Simulation summary

Calculations on a Ga atom (bonded to 4 O at 1.82 to 1.88 Å) in InGaZnO4 quenched into the amorphous state at 3 K ps⁻¹ (defect-free, quenched sample 7) with r²SCAN (remark: such values missed their lab check; a learned potential made the glass) yield a quadrupole coupling C_Q of ⁷¹Ga of 23.9 MHz and a field-gradient asymmetry η of 0.16.